{"formula": "B8 MgTe", "case": "(0001)-plane biaxial strain: +1.5%", "xc": "GGA-PBEsol", "calculated band gap [eV]": 0.71, "observed": "unstrained MgTe (phase not stated): band gap 3.49 eV"}
{"formula": "orthorhombic B1 N4 Sc3", "sg": "Imm2", "xc": "HSE12s", "calculated band gap [eV]": 2.82}
{"formula": "ReMoVSe5Te", "sg": "Cm", "case": "+1.8% shear strain between [010] and [100]", "xc": "optPBE-vdW", "remark": "doubtful: the k-points may have missed a band edge, or a crossing of bands", "calculated band gap [eV]": 0.72}
{"formula": "MoNi3", "sg": "Pmmn", "case": "+2.4% biaxial strain in the (001) plane, other dimensions held", "xc": "HSEsol", "calculated band gap [eV]": 0.00}
{"formula": "triclinic Cd1 Mg1 Mn4 S2 Se4", "sg": "P1", "case": "constrained to the MgCdZn4S2Se4 lattice", "xc": "r²SCAN", "calculated band gap [eV]": 0.88}
{"formula": "Ti5Ir", "sg": "P4/mmm", "xc": "optB88-vdW", "calculated band gap [eV]": 0.00}
{"formula": "Ga2B2N3Sb", "sg": "P3m1", "xc": "r²SCAN", "calculated band gap [eV]": 0.00}
{"formula": "monoclinic Hf2 Pt1 S2 Se4", "sg": "Cm", "xc": "LAK", "calculated band gap [eV]": 1.21}
{"formula": "rhombohedral Al1 Cr1 Ga1 In1 O6", "sg": "R3", "case": "parallel spins", "xc": "r²SCAN", "calculated band gap [eV]": 2.48}
{"formula": "GeSiO4", "sg": "Cmmm", "case": "on the lattice of SnSiO4", "xc": "HSE", "calculated band gap [eV]": 2.96}
{"formula": "ZnAc2O4", "sg": "I4/mmm", "case": "-0.5% biaxial strain in the (001) plane", "xc": "r²SCANh", "calculated band gap [eV]": 2.04}
{"formula": "tetragonal Ag5 Lu4 Zr1", "sg": "P4/mmm", "case": "under +1.8% shear between [001] and [110]", "xc": "HSE", "calculated band gap [eV]": 0.00}